Simulation summary

HfZrNiP (P21/m, #11)
functional: r²SCAN
net magnetic moment: 0.0 μB per atom

Cs2AgBaCl6 (Fm-3m)
functional: HSE06
calculated least direct gap: 1.12 eV

Ba(BF4)2 (Fm-3m, #225)
functional: r²SCAN
calculated least direct gap: 8.67 eV

Ti2AlB2 (P-6m2, #187)
functional: r²SCAN
bulk modulus: 166 GPa